Calculated properties

bare W(110), tetrakis(dimethylamido)hafnium adsorbed on a full inhibitor layer of 1,2-ethanedithiol (bound by ethanedithiol → C2H4* + 2 S* + H2; 2.0 per nm²), 1.48 nm² cell | transition-state theory on rev-vdW-DF2//r2SCAN+rVV10 (remark: not checked against measurements; the inhibitors move aside, over an unknown barrier; with estimated vibrations) | log10 of the first-order rate constant for molecular desorption in s⁻¹ at 150 °C: 12.6
a-SiO₂ slab with 4.1 surface OH per nm², reaction [C4H11O2Si]* + Ru(tmm)(CO)3 → [C4H11O2Si]Ru(tmm)(CO)2* + CO (Ru(tmm)(CO)3 = tricarbonyl(trimethylenemethane)ruthenium) at a full inhibitor layer of butyltrihydroxysilane (bound by Si(nBu)(OH)3 + H* → SiC4H11O2* + H2O; 2.8 per nm²), less one molecule per cell,, supercell area 1.45 nm², p_gas = 10 Pa | transition-state theory on HSE06-D3(BJ)//r2SCAN+rVV10 (remark: not checked against measurements; from a constrained structure, not a true saddle; one patch of a glass that a learned potential made; the slab has a lower form; with estimated vibrations) | lg(r_net / s⁻¹) per site, competing pathways excluded, T = 150 °C: -17.1 | lg(r_net / s⁻¹) per site, competing pathways excluded, T = 250 °C: -14.2 | lg(r_net / s⁻¹) per site, competing pathways excluded, T = 350 °C: -12.2
wurtzite BeO, 180° domain wall, (314̄0) wall plane, stepped IDB* (a kink each 3½ cells), propagating through movement of those kinks, under +4% c-plane biaxial strain | LDA on r2SCAN+rVV10 geometries (remark: not checked against measurements) | domain-wall energy: 226.5 mJ/m² | Peierls barrier of the domain wall per unit area: 118.1 mJ/m²
free-standing (001) slab of tetragonal (P42/nmc) HfO₂ with 6 cation layers, 3.6 x 3.6 x 5.2 Å reference cell for hkl, uncovered surfaces | HSE06 on r2SCAN+rVV10 geometries (remark: not checked against measurements) | surface energy per unit area (mean of both faces): 1.33 J m-2 | relative energy with the bulk monoclinic (P21/c) phase set to zero: 506.2 meV per cation | polymorph energy of the bulk from which the slab was cut, measured from the monoclinic (P21/c) bulk: 154.7 meV per cation | unsigned vacuum potential jump ΔV_vac between opposite faces: 0.00 eV
SiCl₄ on Si-terminated Mo₅Si₃(110) | rev-vdW-DF2 | intra-adsorbate Cl–Si bond length: 2.04 Å
P42/nmc-phase Hf₀.₅Zr₀.₅O₂ whose cation sites are 12.5% B and whose O sites are 3.12% vacant, the vacancies compensating the dopant, fully relaxed, single Hf₁₄Zr₁₄B₄O₆₂ SQS | LDA (remark: not checked against measurements; the tetragonal cell is distorted, and is tetragonal only on average) | smallest pseudocubic lattice constant: 4.915 Å | second-longest pseudocubic lattice parameter: 4.958 Å | max(a_pc, b_pc, c_pc): 5.175 Å
Pca2₁ ZrO₂:N (3.12% anion-site substitution, 1.56% of O sites vacant for charge compensation), film orientation: (001), biaxial strain: +2%, cell: Zr₃₂O₆₁N₂, single domain, long axis: 1, polarization direction (fluorite reference): 3 | r²SCAN (remark: not checked against measurements) | stiffness tensor element c44: 76 GPa | stiffness tensor element c55: 59 GPa | stiffness tensor element c66: 88 GPa
electron-induced loss of a singly charged bromine cation from gas-phase ZrBr₂ leaving neutral ZrBr and 2 free electrons | CCSD(T)//ωB97X-D3(BJ) (remark: not checked against measurements; a ground state's spin is unsure) | thermochemical onset at 0 K: 16.45 eV
electron-induced loss of a singly charged chlorine cation from gas-phase ZnCl₂ leaving neutral ZnCl and 2 free electrons | PBE0-D3(BJ)//ωB97X-D3(BJ) (remark: not checked against measurements) | thermochemical onset at 0 K: 17.29 eV
ring-opening reaction of cyclo[CCCH₂CHCCCHCH₂]* to adsorbed CCHCH₂CCCH₂CHC over Rh(211) | harmonic transition-state theory on r2SCAN+rVV10//rev-vdW-DF2 (remark: the same calculation in rev-vdW-DF2 missed its lab check on barriers; the slab's lower magnetic state isn't used) | 200 °C forward rate constant, log10(k/s⁻¹): 4.1 | 300 °C forward rate constant, log10(k/s⁻¹): 5.7 | 400 °C forward rate constant, log10(k/s⁻¹): 6.9 | log10 of the reverse rate constant in s⁻¹ at 300 °C: 0.5
gaseous InMe(OtBu)⁺, singlet, cation of: (tert-butoxo)(methyl)indium | ωB97X-D3(BJ) | ZPE: 4.413 eV
gas-phase EI fragmentation Ti(OH) + e⁻ → [OH]⁺ + Ti + 2e⁻ | CCSD(T)//ωB97X-D3(BJ) (remark: not checked against measurements; a ground state's spin is unsure) | thermochemical onset at 0 K: 17.29 eV
gaseous Zr(vinyl)Cl3⁻, doublet, anion of: trichloro(vinyl)zirconium | ωB97X-D3(BJ) | ZPE: 1.179 eV
reaction Ru(CH3NC(CH3)NCH2)(Me-amd)(CO)2* → Ru(Me-amd)(CO)2* + CH3NC(CH3)NCH2* on Ru/Si-terminated CsCl-type RuSi(110), Me-amd: N,N'-dimethylacetamidinate | RPBE//rev-vdW-DF2 (remark: this method puts whole depositions too far uphill) | energy of reaction with all species adsorbed separately: -1.21 eV
gaseous AlH(NEtMe2), name: (ethyldimethylamine)hydridoaluminium | binary-encounter-Bethe (BEB) theory on Hartree-Fock orbitals with an ωB97M-V threshold (remark: not checked against measurements) | total ionization cross section at an incident electron energy of 50 eV: 16.8 Å² | total ionization cross section at an incident electron energy of 70 eV: 17.2 Å² | total ionization cross section at an incident electron energy of 100 eV: 16.3 Å² | total ionization cross section at an incident electron energy of 200 eV: 12.5 Å² | total ionization cross section at an incident electron energy of 500 eV: 7.20 Å² | total ionization cross section at an incident electron energy of 1000 eV: 4.32 Å²
two-atom system of uncharged N and Co in free space, lowest-energy state found, zero impact parameter, as a function of c.m. collision energy | scalar-relativistic MP2 (remark: not checked against measurements; far from CCSD(T), as second order isn't enough) | internuclear separation at closest approach for E = 1 eV: 1.159 Å | internuclear separation at closest approach for E = 3 eV: 1.125 Å | internuclear separation at closest approach for E = 10 eV: 1.037 Å
NbRh3 (P63/mmc) | PBEsol + Boltzmann transport (remark: the same calculation in r2SCAN missed its lab check) | a-axis phonon-limited resistivity at 295 K: 10.2 uOhm cm | electron-phonon resistivity at 295 K along [001]: 9.18 uOhm cm | ρ_ph,avg at 295 K (average over directions): 9.85 uOhm cm
zinc-blende boron nitride, silicon atom occupying a nitrogen lattice site (Si_N), charge state +2, 3 unpaired electrons, free-carrier scattering neglected | HSE06 (partly with r2SCAN force constants) + T-matrix and Boltzmann transport (remark: the same calculation in r2SCAN missed its lab check on dopants that give free carriers; the defect's scattering is probably a little low; leaves out scattering by the defect's spin or reorientation; from a small supercell, whose images affect the defect strongly) | n_defect for a 10% reduction in κ_L at 300 K: 4.7e+18 cm^-3 | n_defect for a 50% reduction in κ_L at 300 K: 9.1e+19 cm^-3
gas-phase reaction Ru(EtCp)(dmpd) + C6H5OH → Ru(OC6H5)(EtCp) + Hdmpd, second reactant: a molecular model of a phenolic hydroxyl; surface modeled: an oxidised carbon mask, or a resist; Hdmpd: 2,4-dimethyl-1,3-pentadiene, dmpd: 2,4-dimethylpentadienyl | PW6B95-D3(BJ)//ωB97X-D3(BJ) (remark: not checked against measurements; the saddle lies below the separated products; part of the path wasn't followed, so the barrier may be higher) | 298 K activation enthalpy for the singlet channel measured from the separated-reactant asymptote: 68.6 kJ/mol
polar orthorhombic (Pca21) ZrO2 with Gd on 6.25% of the cation sites and compensating vacancies on 1.56% of the O sites, (111) film at +2% biaxial strain, one quasi-random Zr30Gd2O63 cell, single domain, axis 1 the long one and 3 along the polarization as counted from fluorite | PBEsol (remark: not checked against measurements; functionals disagree widely) | effective piezoelectric coefficient d33,f of a clamped film along the film normal: 3.19 pm/V
a free-standing (101) film of 3 cation layers cut from polar orthorhombic (Pca21) Hf0.5Zr0.5O2, polar axis c, Hf and Zr in alternate planes, bare, faces named by its polarization as cut | r2SCAN+rVV10 (remark: not checked against measurements) | polymorph energy of the bulk from which the slab was cut, measured from the monoclinic (P21/c) bulk: 38.7 meV per cation
gaseous In(OSiH3), name: (siloxo)indium | ωB97M-V//ωB97X-D3(BJ) | positive-ion energy change on relaxing from the neutral's geometry: -0.51 eV | energy change of the anion on relaxation from the neutral geometry: -0.12 eV
amorphous mixed oxide of indium, gallium and zinc in the atomic proportions 4:2:3, O atom (bonded to 2 In and 2 Ga at 1.92 to 2.39 Å), quenched, defect-free, sample ID 4 | r²SCAN (remark: such values missed their lab check; a learned potential made the glass) | oxygen-17 quadrupolar coupling C_Q: 2.39 MHz | EFG tensor asymmetry: 0.49
4H-silicon carbide (P6₃mc, no. 186), rhenium atom occupying a silicon lattice site (Re_Si), Wyckoff site 2b, CN = 4 (C), d_avg = 1.89 Å, elemental reservoirs | rev-vdW-DF2 with HSE06 band edges (remark: not checked against measurements) | defect formation enthalpy with the Fermi energy at midgap: 4.74 eV | most stable charge state with the Fermi level at midgap: 1 e